First-principles data

the reaction Ru(chd)(CO)* → Ru(chd)* + CO* on Ru(10-15), chd: 1,3-cyclohexadiene / harmonic transition-state theory on r2SCAN+rVV10//rev-vdW-DF2 (remark: the same calculation in rev-vdW-DF2 missed its lab check on barriers; an adsorbate's ring lies on the surface, and has nearly left its metal) / log10 of the forward rate constant in s⁻¹ at 200 °C: 11.3 / log10 of the forward rate constant in s⁻¹ at 300 °C: 11.8 / log10 of the forward rate constant in s⁻¹ at 400 °C: 12.1
loss of one H atom from adsorbed CH3CH2I to the Rh(111) surface, leaving CH2CH2I* and H*, at a fluorine precoverage of 9.9 atoms per nm², slab cell with a surface area of 1.01 nm² / harmonic transition-state theory on RPBE//rev-vdW-DF2 (remark: the barrier may be too high, as the path starts above the reactants' lowest state) / log10 of the forward rate constant in s⁻¹ at 200 °C: -3.5 / log10 of the forward rate constant in s⁻¹ at 300 °C: -0.8 / log10 of the forward rate constant in s⁻¹ at 400 °C: 1.0 / log₁₀(k_−1/s⁻¹), reverse step, per site with θ = 1 for each reacting adsorbate, T = 300 °C: 8.0